Computed values

| crystal | space group | case | theory | remark | magnetic moment [μ_B/atom] |
|---|---|---|---|---|---|
| CoNiGe | - | (10-10) slab, slab thickness of about 11 Å, indexed in the ordered cell, Co atoms nearest the surface replaced with Pt | PBEsol | - | 0.0 |
| Cu3Au-type PtNi$_3$ | - | (111)-oriented surface, 8.3 Å thick layer | LDA | doubtful | 0.6 |
| Fe3Al5 | P4/mmm | (110) surface, 6.2 Å film | PBEsol | - | 0.4 |
| HfIrCoAl | #216 | (110)-oriented surface, 8.7 Å thick layer | vdW-DF-cx | - | 0.0 |
| Sr$_3$LaRuZnO$_8$ | #38 | - | HLE16 | - | 0.2 |
| Sc$_2$Mn$_2$CSi$_2$ | #139 | (100)-oriented surface, 7.5 Å thick layer | HSE06 | - | 1.1 |
| LaMn2SiN | Cmcm | (100) surface, 7.6 Å film | PBEsol | not the ground state | 0.7 |
| CsCl-type DyAl | - | - | BEEF-vdW | - | 2.3 |